formula & space group & system & method & result \\
\hline
Co$_{5}$Nd$_{2}$B$_{4}$ & Fmmm & - & DFT (r2SCAN) & E$_{form}$ -0.38 eV per atom \\
Sc5Rh4Si6 & Immm & (011) surface & r²SCAN+rVV10 & specific surface energy 1.73 J/m² \\